DFT results

1. BiSCl (R-3m): r2SCAN+rVV10 net magnetic moment 0.00 μB/atom
2. Ti₃Nb₂Ge₃ (P3): r2SCAN meta-GGA (remark: the magnetic order is undecided) net magnetic moment 0.09 μB/atom